HSE06 gives the B_Al–Sc_Al center in AlN (charge -1, spin 1/2, about C1 symmetry, nucleus: Sc with 5 N at 2.08 to 2.86 Å, part of the defect and with the most spin) (remark: transition-metal guests' couplings missed their lab check; the orbital term is left out, and may be large) a ⁴⁵Sc hyperfine tensor eigenvalue closest to zero of 3.81 MHz, a ⁴⁵Sc A-tensor principal component of intermediate magnitude of 23.7 MHz, a largest-magnitude principal value of the ⁴⁵Sc hyperfine tensor of 74.5 MHz and a core contribution to the ⁴⁵Sc Fermi contact term of -49.5 MHz.